GaN, vacancy–scandium complex (V_{N}–Sc_{Ga}), charge +2, spin 1/2, about Cs symmetry, nucleus: Ga with 3 N at 1.88 to 1.90 Å, 3.34 Å from the atom with the most spin, mean of 2 alike
functional: DD-PBE0 on HSE06 geometries
C_Q(⁶⁹Ga): 82.8 MHz
N↑ − N↓ in the atom's Voronoi cell: 0.158 electrons